DFT results

AlGaCu₄TiSc (P4/mmm), Pb replacing Al (Pb_Al), substituted fraction x = 1/4 by DFT-PBEsol => N(E) within ~0.4 eV of EF 0.325 states/eV per atom
Ba₃Na₃AsSb₂ (P-62m) by DFT-HSE06 => a-axis lattice constant 8.410 Å, unit-cell edge length c 4.977 Å, mass density 4.355 g/cm3, mean nearest-neighbor separation 3.269 Å, shortest interatomic contact 3.179 Å
Al₄La₃Si₆ (P-3m1), neutral vacancy on the La sublattice (V_La) (12-fold site), vs. pure elements, 52 atoms/cell by PET-OMat-S (machine-learned potential) => formation energy 3.81 eV
Y2SbTe (P4/mmm), (110) surface, 9.2 Å film by DFT-r2SCAN (remark: doubtful) => N(E) within ~0.2 eV of EF 0.366 states/eV per atom
ordered Cd₀.₄Hg₀.₄Zn₀.₂S (I-4m2), (100) surface, 8.1 Å thick by rev-vdW-DF2 (remark: doubtful: it includes the strain energy of another functional's geometry) => surface energy σ 0.43 J/m^2
IrAgBi2O8 (P2/m), Te substituting for Bi, 1 in 4 by DFT-r2SCAN => N(E) within ~0.4 eV of EF 0.416 states/eV per atom
Pd₇Cr₃ (C2/m) by PET-OMat-S (machine-learned potential) (remark: not the ground state) => B0 137 GPa
Y₄AsP₂ (P2₁/m), neutral antisite P on the As sublattice (P_As), 28 atoms per supercell by DFT-r2SCAN => average outward displacement of the defect's nearest neighbors -0.040 Å, maximum change in position of a host atom 0.067 Å